crystal  case  functional  Si-Br distance (breaking bond) [Å]  Si-Br Mayer bond order (breaking bond)  Si-H distance (breaking bond) [Å]  Si-H Mayer bond order (breaking bond)  Si-H distance (forming bond) [Å]  Si-H Mayer bond order (forming bond)
transition state of the gas-phase ligand exchange SiH2Br2 + SiH4 → SiH3Br + SiH3Br  singlet reaction channel  ωB97X-D3(BJ)  2.58  0.57  1.64  0.43  1.58  0.49